First-principles data

| Formula | Symmetry | Theory | Volume [Å³/atom] |
|---|---|---|---|
| Ti5ReO12 | No. 2 | r²SCAN+U | 11.4 |
| Pd6HgAl | No. 225 | DFT-r2SCAN | 15.4 |